Simulation summary

Calculations on A15 V3Ga (Pm-3n) (spins alternating (111) planes) with PBEsol yield a density of 7.010 g/cm³ and a mean distance to the nearest neighbour of 2.432 Å. Measurements on V3Ga (Pm-3n) find a density of 6.64 g/cm³ (x-ray lattice parameters).